Calculated properties

We ran r2SCAN ΔSCF on r2SCAN+rVV10 geometries on a C atom (in C6H14N; bonded to H, N and 2 C; C-N 1.47 Å, C-C 1.53 to 1.54 Å) of the adsorbed product of the step SiH3* → SiH2* + H* (earlier: SiH3(NiPr2) dissociates at its bond to NiPr2) on clean (101) face of TiO$_{2}$ in the anatase structure (surface concentration Γ = 0.86 nm⁻²) (remark: not checked against measurements; the product may have lower forms) and found that its core-level C 1s binding-energy shift (relative to C bonded to H, N and 2 C in gaseous SiH3(NiPr2)) is -0.59 eV, its initial-state part of the C 1s shift (relative to C bonded to H, N and 2 C in gaseous SiH3(NiPr2)) is 0.82 eV and its final-state (screening) part of the C 1s shift (relative to C bonded to H, N and 2 C in gaseous SiH3(NiPr2)) is -1.41 eV. We ran r2SCAN ΔSCF on r2SCAN+rVV10 geometries on a C atom (bonded to O and 3 C; one of 4 alike) of intact adsorbed Hf(OtBu)4 on adsorbate-free Ru (0001) facet (surface concentration Γ = 0.63 nm⁻²) (remark: not checked against measurements) and found that its core-level C 1s binding-energy shift (relative to C bonded to O and 3 C in gaseous Hf(OtBu)4, after adding the adsorbate-free surface's work function) is -0.21 eV, its initial-state part of the C 1s shift (relative to C bonded to O and 3 C in gaseous Hf(OtBu)4, after adding the adsorbate-free surface's work function) is 1.71 eV and its final-state (screening) part of the C 1s shift (relative to C bonded to O and 3 C in gaseous Hf(OtBu)4, after adding the adsorbate-free surface's work function) is -1.92 eV.